DFT results

Within PBE+D3(BJ), MoSSe [Cm, no. 8] (+1% biaxial strain in the (100) plane) is found to have a hole mass (harmonic mean over directions) of 0.781 m_e, an energy relative to the unstrained cell of 2.608 meV/atom and a mean in-plane stress, positive in tension of 2.401 GPa.
Within LDA (VWN), CoAuSn8 [C222, no. 21] (-3% uniaxial strain along [100], other dimensions held) is found to have a density of states within about 0.2 eV of the Fermi level of 0.389 states/eV per atom.
Within r²SCAN, Au4CuAgSn6 [P3m1, no. 156] is found to have a density of states within about 0.4 eV of the Fermi level of 0.319 states/eV per atom.
Hf2TiSe6 [P-3m1, no. 164] (+1.6% biaxial strain in the (11-20) plane) was studied in PBE+D3(BJ) (remark: doubtful), where its density of states within about 0.2 eV of the Fermi level equals 0.134 states/eV per atom.
Within GGA-PBE, Ti2PbCN2 [P3m1, no. 156] is found to have a volume of 13 Å³ per atom.
ordered ZnS0.75Se0.25 [P3m1, no. 156] (+1% biaxial strain in the (11-20) plane) was studied in GGA-PBEsol, where its lowest optical phonon at the zone centre (negative if imaginary) equals 45.92 cm⁻¹, its mean electronic relative permittivity equals 6.367 and its long-wavelength refractive index (mean over directions) equals 2.523.
HfTi2IrSi4 [Pm, no. 6] was studied in GGA-PBEsol, where its lattice constant a equals 4.977 Å, its lattice constant b equals 3.779 Å, its lattice constant c equals 6.278 Å, its density equals 8.141 g/cm³, its mean distance to the nearest neighbour equals 2.495 Å and its β of the conventional cell equals 91.43 °.
tetragonal PbTiO3 [P4mm, no. 99] was studied in HSE, where its computed smallest direct gap equals 3.576 eV.